| Compound | Case | Method | Remark | ¹⁷O quadrupole coupling C_Q (eQV_zz/h) [MHz] | Quadrupolar asymmetry |
|---|---|---|---|---|---|
| amorphous indium-gallium oxide (3:1 In:Ga) | O atom (bonded to 2 In and 1 Ga; 1.57 Å from the defect) at an O vacancy (charge +2; the missing O was bonded to 1 In and 2 Ga; nearest metals Ga at 2.1 Å, In at 2.3 Å, Ga at 2.8 Å, In at 3.4 Å and Ga at 3.4 Å) | DFT (r2SCAN) | such values missed their lab check; a learned potential made the glass; includes a lasting rearrangement of the glass | 5.39 | 0.42 |